Calculated properties

PET-OMat-S (machine-learned potential) gives MoSiC2 [P63mc] (+2% biaxial strain in the (10-10) plane, other dimensions held) a strain energy of 13.31 meV/atom and a mean in-plane normal stress in the tension-positive convention of 8.890 GPa. rSCAN predicts that tetragonal CInNZr [P4/mmm] has a density of states N(E) averaged over approximately EF ± 0.2 eV of 0.184 states/eV per atom and an average Fermi velocity of 7.625 10⁵ m/s. r2SCAN predicts that monoclinic HfNb2O8Ti [Pm] (under an applied pressure of 8 GPa) has a density of states N(E) averaged over approximately EF ± 0.4 eV of 0.418 states/eV per atom. MACE-MPA-0+D3(BJ) (machine-learned potential) gives tetragonal Au4LaO8Rb [I-4] a heat of formation of -1.11 eV atom⁻¹. PET-MAD-S 1.6 (machine-learned potential) gives hexagonal GeMgSb2Zn [P-6m2] (remark: without LO-TO splitting) a top zone-centre optical mode of 243 1/cm. SCAN gives PdSb [F-43m] (remark: doubtful) an average Fermi velocity of 8.311 10⁵ m/s. PBE gives trigonal In2NP [P3m1] (sheared by +4.5% between the [1-100] and [0001] axes) (remark: without LO-TO splitting) a top zone-centre optical mode of 466 1/cm. MACE-MPA-0 (machine-learned potential) gives orthorhombic NbO5Ta [Imma] a heat of formation of -2.88 eV atom⁻¹. PBE gives GaAlNAs [P-6m2] a heat of formation of 0.19 eV atom⁻¹. MACE-MPA-0+D3(BJ) (machine-learned potential) predicts that hexagonal Na2S [P6_3/mmc] has a relative energy E_rel (reference: Fm-3m structure) of 66.89 meV/atom. PBEsol predicts that monoclinic BiCs2O4P [C2] has a theoretical band gap Eg of 1.40 eV. MACE-MPA-0 (machine-learned potential) predicts that tetragonal CeIn5Rh [P4/mmm] (under biaxial strain of -1.2% in the (001) plane) has a volume of 23.6 Å^3/atom.